Computed values

| Crystal | Symmetry | Case | Method | Remark | Result | observed |
|---|---|---|---|---|---|---|
| Co4Ir | R-3m, rhombohedral | - | r2SCAN | - | magnetic moment 1.66 μB/atom | - |
| Hg2MgS3 | Cc, monoclinic | +2.4% uniaxial strain along [010] | HSE06 | - | longest distance from Hg to its first shell of neighbours 2.570 Å; mean transverse strain -0.845 % | - |
| Zr4AgGa | I422 | -1.6% uniaxial strain along [100] | PBEsol | without LO-TO splitting | highest zone-center phonon 263 cm-1 | - |
| Co5Al | Amm2 | - | GAM | - | volume 11.5 Å³/atom | - |
| TiNi2Al | P4/mmm | - | LDA | - | calculated band gap 0.00 eV | TiNi2Al (Heusler, Fm-3m): band gap 0 eV (a metal, no gap) |
| CrB-type CaSi | - | -2% uniaxial strain along [100] | r2SCAN | - | density of states within about 0.2 eV of the Fermi level 0.387 states/eV per atom; mean Fermi velocity 4.030 10⁵ m/s; Drude plasma energy (mean over directions) 2.906 eV; resistivity times mean free path, ρλ (mean over directions) 28.91 10⁻¹⁶ Ω m²; energy relative to the unstrained cell 2.729 meV/atom; uniaxial stress, positive in tension -1.849 GPa | - |
| Ca3F2Sn | Cmcm, orthorhombic | +1.6% biaxial strain in the (001) plane | LDA | - | calculated band gap 1.02 eV | - |
| SrZn2F6 | P-31m | - | PET-MAD-S 1.6 (machine-learned potential) | - | elastic constant C44 38.53 GPa; Poisson's ratio (Hill average) 0.338; longitudinal speed of sound in a polycrystal 5.043 km/s; transverse speed of sound in a polycrystal 2.494 km/s; elastic Debye temperature 344.5 K | - |